* Na5Sn2 (space group R-3m): r²SCAN formation energy -0.24 eV per atom
* Mn3As (space group Cmcm): r²SCAN density 7.03 g/cm³, energy above competing phases 156 meV/atom, cohesive energy 3.26 eV/atom, states at Fermi level 0.53 per eV per atom
* calcite-type AlBO3: Boltzmann equation in r²SCAN+rVV10 share of the lattice thermal conductivity that is tunnelling between modes at 300 K by the Boltzmann equation in r2SCAN 0.85 %, ratio of the best direction's lattice thermal conductivity to the worst's at 300 K by the Boltzmann equation in r2SCAN 1.07, lattice thermal conductivity in its worst direction at 300 K by the Boltzmann equation in r2SCAN 45.33 W/(m K), mean width of the phonons, as a share of their frequency, at 300 K by the Boltzmann equation in r2SCAN 0.51 %, mean lattice thermal conductivity in r2SCAN with dispersion forces at 300 K 47.4 W/(m K)
* Li8PdO6 (space group R-3): r²SCAN formation energy -1.77 eV per atom
* Ti3Ge (space group I-4): r²SCAN formation energy -0.49 eV per atom
* ZnMnTeO6 (space group P-31c): r²SCAN+U net magnetic moment 0.00 μB per atom
* Ba3Ag2Au3 (space group Cmcm): r²SCAN+rVV10 formation energy -0.58 eV per atom
* Ba2Cu(AsO4)2 (space group C2/m): r²SCAN density 4.56 g/cm³, energy above competing phases 4 meV/atom, cohesive energy 4.82 eV/atom
* Tl2O3 (space group Ia-3): HSE06 computed least direct gap 0.26 eV [lab value: band gap = 1.6 eV (avicennite)]
* K3Tb(PO4)2 (space group P21/m): HSE06 lattice thermal conductivity in its best direction at 300 K by the Boltzmann equation in HSE06 1.31 W/(m K)
* Be2Si2As3P (space group C2): r²SCAN shear modulus 67 GPa, Young's modulus 160 GPa
* Sc3AsTe3 (space group P21/m): r²SCAN+rVV10 volume 26.6 Å³ per atom
* Zn2Ge3O8 (space group P4332): r²SCANh formation energy -1.80 eV per atom
* EuIr2Si2 (space group I4/mmm), (001) surface: r²SCAN surface energy 1.41 J/m²
* Cu2Ag3 (space group P4/nmm): r²SCAN shear modulus 32 GPa, Young's modulus 88 GPa
* Ti4Rh3 (11-20) (space group R-3): r²SCAN work function 3.94 eV